Computed values

Calculations on monoclinic Au1 Na1 P2 [C2/c, No. 15] with HSE06 yield a calculated direct band gap of 1.09 eV, a calculated E<sub>g</sub> (with SOC) of 0.62 eV and a calculated minimum direct band gap with spin-orbit coupling of 1.14 eV.

Calculations on orthorhombic Cs1 F6 Mg1 Sc1 [Imma, No. 74] with r²SCAN yield a ΔE(VB1–VB2) of 0.00 eV.

Calculations on tetragonal Cu1 P2 Pa1 [I4/mmm, No. 139] with r²SCAN yield a small-sphere absorption in water over the 400–700 nm range of 11 μm²/μm³ and a small-sphere absorption in water over the 700–1350 nm range of 5.0 μm²/μm³.

Calculations on hexagonal Ca1 H6 Mn1 Zn1 [P6<sub>3</sub>/mmc, No. 194] with r²SCAN yield an absolute value of the nuclear quadrupole coupling constant of manganese of 26.7 MHz, a highest NQR transition frequency for Mn of 7.69 MHz, a zz component of the Zn electric-field-gradient tensor in its principal axis system of 7.60 ×10²¹ V/m², a (V<sub>xx</sub> − V<sub>yy</sub>)/V<sub>zz</sub> at the Zn site of 0.04, an absolute value of the nuclear quadrupole coupling constant of zinc of 22.4 MHz and a highest NQR transition frequency for Zn of 6.72 MHz.

Calculations on monoclinic C<sub>8</sub>H<sub>2</sub>CdCl<sub>2</sub>O<sub>4</sub> [P2<sub>1</sub>/c, No. 14] with r2SCAN+rVV10 yield an average Bader volume per Cd atom of 14.6 Å³, an average Bader volume per H atom of 5.1 Å³, an average Bader volume per C atom of 8.7 Å³, an average Bader volume per O atom of 14.2 Å³ and an average Bader volume per Cl atom of 30.4 Å³.

Calculations on Sc2Ru5SnB2 [P4/mbm] with r²SCAN yield a wavelength of the reflectance dip of 590 nm and a reflectance at the dip minimum of 38 %.

With r²SCAN, we obtain for tetragonal Ca1 Pt2 Sn2 [P4/nmm, No. 129] a ħω_p (intraband, unscreened) of 4.95 eV, a minimum principal-axis bare plasma energy ħω_p,min of 3.08 eV, an energy of the lowest plasmon mode of 12.11 eV, a Q<sub>LSP</sub> (−ε′/ε″) at 633 nm of 0.77, an absorptance averaged over the solar spectrum in the opaque limit of 34 % and a daylight transmission at 10 nm thickness of 38 %.

Calculations on orthorhombic Ga4 Ni1 Sc1 [Cmcm, No. 63] with r²SCAN yield a ΔH<sub>f</sub> of -0.49 eV atom⁻¹.

With r²SCAN, we obtain for hexagonal Hf1 Re2 [P6<sub>3</sub>/mmc, No. 194] a R(450 nm) of 54 %, a R(550 nm) of 63 %, a R(633 nm) of 66 % and a R(650 nm) of 65 %.

With r²SCAN, we obtain for tetragonal Au1 In4 Ni1 [P4/mmm, No. 123] a real permittivity ε′ at 633 nm of -0.15 and an ε<sub>2</sub> at 633 nm of 19.

Calculations on triclinic Tl<sub>2</sub>Ni(H<sub>2</sub>P<sub>2</sub>O<sub>7</sub>)<sub>2</sub>·2H<sub>2</sub>O [P-1, No. 2] with r2SCAN+U+rVV10 yield a Curie–Weiss θ of -0.30 K.

Calculations on monoclinic C1 N2 O3 Ti6 [C2/m, No. 12] with r²SCAN yield a 3d-projected local density of states at the Fermi level per eV per titanium atom of 0.77, a 2p-projected local density of states at the Fermi level per eV per carbon atom of 0.041, a 2p-projected local density of states at the Fermi level per eV per oxygen atom of 0.083 and a 2p-projected local density of states at the Fermi level per eV per nitrogen atom of 0.045.

With r²SCAN, we obtain for monoclinic As3 Fe2 P1 [Pm, No. 6] a m*<sub>h</sub> (22° off [10−1]) of 1.1 m0, a m<sub>h</sub>* along b of 2.2 m0 and a m*<sub>h</sub> (15° off [101]) of 2.5 m0.

With r2SCAN+U, we obtain for trigonal Ca1 O6 Pu1 Y1 [P-31c, No. 163] an average Bader charge of Ca of 1.67 e, an average Bader charge of Y of 2.24 e, an average Bader charge of Pu of 2.74 e and an average Bader charge of O of -1.11 e.

With r²SCAN, we obtain for Ca4ZrPd5 [P4/mmm] an average Bader volume per Ca atom of 13.6 Å³, an average Bader volume per Zr atom of 14.3 Å³ and an average Bader volume per Pd atom of 28.4 Å³.

Calculations on rhombohedral Br2 Se1 Sr2 [R-3m, No. 166] with HSE06 yield a calculated VBM–CBM gap of 4.39 eV.

Calculations on FeRh5 [C2/m] with r²SCAN yield a resistivity × MFP, worst axis of 10.2 ×10⁻¹⁶ Ω m².

With r²SCAN, we obtain for cubic Mg2 Y1 Zn1 [F-43m, No. 216] an yttrium 4d occupation number per atom of 3.2, a DOS-weighted average of E − E<sub>F</sub> over occupied Y 4d states of -1.78 eV, a zinc 3d occupation number per atom of 10 and a DOS-weighted average of E − E<sub>F</sub> over occupied Zn 3d states of -7.33 eV.

With r2SCAN+rVV10, we obtain for monoclinic C<sub>18</sub>H<sub>10</sub>Cl<sub>2</sub>N<sub>2</sub> [P2<sub>1</sub>/c, No. 14] an energy above the ground-state hull of 255 meV atom⁻¹, a crystal binding energy relative to isolated atoms of 5.48 eV atom⁻¹ and a density ρ of 1.69 g/cm³.

Calculations on monoclinic K2 Li2 Pa1 Te4 [C2/m, No. 12] with r2SCAN+rVV10 yield a potassium 3p occupation number per atom of 6.0, a band center ε_3p − E<sub>VBM</sub> of occupied K states of -14.57 eV, a protactinium 6d occupation number per atom of 2.5, a protactinium 5f occupation number per atom of 1.8, a band center ε_5f − E<sub>VBM</sub> of occupied Pa states of -0.70 eV and a tellurium 5s occupation number per atom of 1.7.

With r²SCAN, we obtain for orthorhombic Ca1 Ga6 Zn6 [Immm, No. 71] an average Bader charge of Ca of 1.36 e, an average Bader charge of Zn of -0.05 e and an average Bader charge of Ga of -0.18 e.

Calculations on tetragonal Cu1 In7 La2 [P4mm, No. 99] with r²SCAN yield a ħω_p (intraband, unscreened) of 3.32 eV, a minimum principal-axis bare plasma energy ħω_p,min of 2.18 eV, an energy of the lowest plasmon mode of 11.59 eV, a Q<sub>LSP</sub> (−ε′/ε″) at 633 nm of 0.18, an absorptance averaged over the solar spectrum in the opaque limit of 35 % and a daylight transmission at 10 nm thickness of 17 %.

Calculations on orthorhombic Ge6 Pd1 Y2 [Amm2, No. 38] with r²SCAN yield a spectral width of the indefinite-permittivity range of 0.00 eV and an average interband ε₂ between 800 and 2500 nm of 44.

With r²SCAN, we obtain for orthorhombic Mg1 Zn5 [Cmmm, No. 65] a volume of 15.2 A^3/atom.